compound & space group & case & theory & remark & top optical phonon [cm⁻¹] \\
\hline
SrCaZnAs2 & Cmc2_1 & +1.6% biaxial strain parallel to (100) & HSE06 & without LO-TO splitting & 247 \\
TiW4 & I4/m & - & EAM (force field) & without LO-TO splitting & 290 \\